Computed values

PbTa3S6 (space group P63/mcm), r2SCAN structure / r2SCAN + Boltzmann transport with a constant mean free path (remark: not checked against measurements) / transverse orbital magnetoresistance Δρ/ρ (averaged over three axes, with field times mean free path at 100 T nm): 1.5 % / transverse orbital magnetoresistance Δρ/ρ (averaged over three axes, with field times mean free path at 1000 T nm): 36 % / longitudinal orbital magnetoresistance Δρ/ρ (averaged over three axes, with field times mean free path at 100 T nm): 0.090 % / longitudinal orbital magnetoresistance Δρ/ρ (averaged over three axes, with field times mean free path at 1000 T nm): 0.56 %